DFT results

r2SCAN+rVV10 gives the band of the bend of GeH bonded to three Si (4 modes per cell) at the reacting site before the step H* + H* → H2(g) (at two top atoms that face each other across a trough (Ge-H and Ge-H)) on H-covered Si(110) (1.3 nm² cell) a lowest harmonic frequency in the band of 571 cm-1 and a harmonic vibrational frequency of the band's highest mode of 586 cm-1. one-shot HSE06 on r2SCAN+rVV10 orbitals and geometries predicts that a vacuum-separated Hf$_{0.5}$Zr$_{0.5}$O$_2$ (111) slab containing 6 cation layers and constructed from the monoclinic structure (space group P21/c) (Hf and Zr in alternate planes, bare, doped with 1 Ge for Hf per 49 Å² cell, dopants in the second cation layer) (remark: not checked against measurements) has a Ge dopant formation energy with rutile GeO$_2$ as source and monoclinic HfO$_2$ as sink of 0.700 eV per Ge. rev-vdW-DF2 gives the dissociation of adsorbed CH$_3$CH(CH$_3$)OH into adsorbed CH$_3$C(CH$_3$)OH and H on Mo(110) with 1.7 preadsorbed ethylbenzene molecules per nm² (1.75 nm² cell, PhEt: ethylbenzene) (remark: the search may have missed a lower arrangement of the layer) a d$_{TS}$(C-H), breaking bond of 1.50 Å, a modulus of the imaginary harmonic frequency of the transition structure on a rigid slab of 1033 cm-1, a Bader charge on the adsorbate in the transition state (net) of -0.41 e and a ZPE correction to the forward barrier of -0.20 eV. rev-vdW-DF2 predicts that the reaction Ni(PF3)* → Ni* + PF3* on Ni-terminated δ-Ni2Si(100) (axes b < a < c) precovered with 15.3 Si per nm² (1.05 nm² cell) has a d$_{TS}$(Ni-P), breaking bond of 2.75 Å, a modulus of the imaginary harmonic frequency of the transition structure on a rigid slab of 96 cm-1, a Bader charge on the adsorbate in the transition state (net) of -0.29 e and a ZPE correction to the forward barrier of -0.05 eV.